| formula | symmetry | system | method | theoretical band gap [eV] | observed |
|---|---|---|---|---|---|
| α-NaH2N | - | - | PBE+D3(BJ) | 1.96 | - |
| Na4SiGeO6 | Cm | - | GGA-PBEsol | 3.18 | - |
| NiAl6 | R-3m | (11-20) surface, 4.2 Å film | r²SCAN | 0.00 | - |
| HfSiO4 | #216 | (110) surface plane, 8.8 Å thick | LDA | 0.70 | bulk HfSiO4 (amorphous): band gap = 6.0 eV |
| α-quartz GeO2 | - | - | PBE0 | 6.08 | band gap = 6.6 eV (hexagonal, quartz type) |
| LiSrIn3P4 | P-43m | - | r2SCAN+D3(BJ) | 0.81 | - |
| MoSeS | - | 2D form | GFN1-xTB (tight binding) | 1.29 | - |
| Fe2PtNi | Pmmm | (110) surface, 6.3 Å film | GGA-PBE | 0.00 | - |